{"compound": "Si(001)–Si₃N₄ interface", "system": "Si atom (bonded to 1 N at 1.62 Å and 2 Si at 2.39 to 2.46 Å; 3.0 Å from the defect's centre; 0.5 Å into the Si from the interface) at a Si vacancy (charge 0; 2.5 Å into the Si from the interface) in a stack", "method": "DFT-HSE06", "remark": "one small model of the interface; atoms move off their sites", "net charge on Si from ground-state IAO population analysis [e]": 0.62}